| Formula | System | Method | Remark | Change in ionisation energy from the bare film (from the bulk band edge, mean of both faces) [eV] |
|---|---|---|---|---|
| free-standing HfO₂ slab (parent phase: monoclinic P21/c, orientation: (-101), cation layers: 8) | with 3 × (O replaced by NH) on each face per 35 Å² cell | one-shot HSE06 on r2SCAN+rVV10 orbitals and geometries | not checked against measurements; sensitive to the arrangement of H | -1.61 |